First-principles data

La₂Rh₄FeSb₃ [P4̄m2, No. 115] by r2SCAN meta-GGA -> N(E) within ~0.2 eV of E_F 0.599 states/eV per atom, spin polarization ratio near the Fermi energy -35.45 %, largest local spin magnetic moment μ_spin 3.209 Bohr magnetons